At the r2SCAN level, 4H-Ag (space group P63/mmc) shows a ΘD (elastic) of 220.5 K. When Ag (phase not stated) is measured, the Debye temperature is 217 K (74.56 K, calorimetric, from Debye function at the stated temperature, heat capacity).
At the PBEsol level, Li₄I₃Cl (space group Pm3̄m, no. 221) shows a ΘD (elastic) of 230.5 K.
At the r²SCAN+SOC level, RuPdSi₂ (space group P4/mmm, no. 123) shows a ΘD (elastic) of 357.6 K.
According to PBEsol, WC-type molybdenum monocarbide has a ΘD (elastic) of 821.0 K. When MoC (phase not stated) is measured, the Debye temperature is 620 K.
According to PBEsol, AgAuSn2 (space group P-3m1) has a ΘD (elastic) of 175.7 K.
According to PBEsol, RbYS₂ (space group R3̄m, no. 166) has a ΘD (elastic) of 307.6 K.
At the PBEsol level, AlB2-type niobium diboride (space group P6/mmm, no. 191) shows a ΘD (elastic) of 890.1 K. In experiments on it, the Debye temperature is 606 K (calorimetric, low temperature, acoustic modes only convention, low-temperature heat capacity).
At the PBEsol level, GaBP2 (space group P-4m2) (-1.5% biaxial strain in the (001) plane) shows a ΘD (elastic) of 614.9 K.